{"formula": "a single H adatom on Re(0001)", "xc": "r²SCAN+rVV10", "distance to the closest Re atom at the transition state for the easiest surface hop [Å]": 1.84, "height h at the TS of the most favorable hop, above the top atom of the clean surface [Å]": 1.25, "Bader charge in the transition state (TS) of the easiest hop [e]": -0.35, "abs(m_s) of the adatom from Hirshfeld partitioning, saddle point of the lowest-barrier hop [Bohr magnetons]": 0.00}